With r²SCAN, we obtain for TiNb3N4 (Pm-3m) a formation energy from the elements of -1.31 eV atom⁻¹.
With r2SCAN, for the best-conducting or the mean polarisation, we obtain for TaSiAs (P4/nmm) (remark: above a zero of ε1 at 0.67 eV that is too damped to count) a ħω_p of the lowest plasmon (most conductive polarisation or polarisation average) of 21.03 eV.
With r2SCAN+rVV10, we obtain for CdBeTe2 (I-42d) a phononic thermal conductivity κph parallel to the crystallographic a axis at 300 K from the BTE at the r2SCAN level of 6.88 W/m·K, a lattice thermal conductivity along the b axis at 300 K (BTE, r2SCAN) of 6.88 W/m·K, a c-axis κ_lat at 300 K from first-principles Boltzmann transport (r²SCAN) of 5.83 W/m·K, a r2SCAN BTE mean free path Λ50 at 50% thermal conductivity accumulation at 300 K of 161.3 nm, a Tr(κL)/3 of the isotopically pure material at 300 K (BTE, r2SCAN functional) of 6.70 W/m·K and a 4-phonon to total scattering rate ratio for heat-carrying modes (phonon BTE, r2SCAN, 300 K) of 13.6 %.
With r2SCAN+rVV10, we obtain for Pd5Se8 (F-43m) a magnetic moment of 0.00 μB per atom.
Calculations on Mg2Al2S5 (#164) (temperature: 300) with Boltzmann equation in PET-MAD, on a structure that the potential relaxed and DFT didn't yield a MLIP-BTE fraction of phonon thermal conductivity arising from intermode tunneling at 300 K of 1.77 %, a four-phonon scattering fraction for heat-carrying phonons at 300 K (BTE, MLIP) of 5.7 %, a phonon mean free path at which the normalized cumulative κL reaches 0.5 (BTE with an MLFF, T = 300 K) of 26.3 nm, a lattice thermal conductivity along the a axis at 300 K from the Boltzmann transport equation with a machine learning interatomic potential of 15.05 W/m·K, a phononic thermal conductivity κph parallel to the crystallographic b axis at 300 K from the BTE with a machine learning potential (MLP) of 15.05 W/m·K and a c-axis lattice thermal conductivity at 300 K from the Boltzmann transport equation with a machine-learned potential of 0.84 W/m·K.
With r2SCAN, with independent particles, we obtain for Ti5Ir (#65) a k (film, λ = 193 nm) of 2.19 and an index of refraction of the film at 193 nm of 1.17.
Calculations on Zn2TeS (#122) (temperature: 600, bands: hse06, carriers: holes, doping: 19) with r2SCAN's bands fitted to HSE06's (with spin-orbit coupling) yield a band gap used in the calculation (HSE06 with spin-orbit coupling) of 2.30 eV.
With r²SCAN, we obtain for Sr2RuTaO6 (#12) a mass density of 7.30 g/cm3, an energy above the convex hull of competing phases of 15 meV atom⁻¹, a cohesive energy Ec of 6.24 eV atom⁻¹ and a density of states at the Fermi level of 0.27 per eV per atom.
With r2SCAN with the gap of HSE06, with independent particles, we obtain for orthorhombic CaHfO3 (#62) a k (film, λ = 193 nm) of 0.10 and an index of refraction of the film at 193 nm of 2.66.
With r2SCAN+rVV10, we obtain for Ce4ZrO10 (#166) a shear modulus G of 87 GPa and an elastic modulus of 228 GPa.
With r²SCAN, we obtain for LaVO4 (P21/c) a mass density of 5.04 g/cm3, an energy above the convex hull of competing phases of 10 meV atom⁻¹ and a cohesive energy Ec of 6.60 eV atom⁻¹.
With strained cells' levels (r2SCAN, without spin-orbit coupling), we obtain for BaIn2As2 (#10) (temperature: 300, bands: hse06, carriers: electrons, doping: 18) a CBM deformation potential E_def of 3.2 eV.
With r2SCAN+rVV10, we obtain for zinc-blende CdTe (F-43m) a lowest zone-center optical phonon frequency of 140 cm^-1 and a maximum phonon frequency ω_max at Γ (with NAC) of 166 cm^-1.
Calculations on calcite LuBO3 (R-3c) with r2SCAN, without spin-orbit coupling, over all directions yield a CBM effective mass of 0.48 m0.
Calculations on La4Pt2Bi (I-42d) with r2SCAN+rVV10 yield a formation energy from the elements of -1.02 eV atom⁻¹.
Calculations on Sr2HfO4 (#138) with HSE06, on the structure from r2SCAN yield an electronic contribution to the relative permittivity at the HSE06 level of 3.58.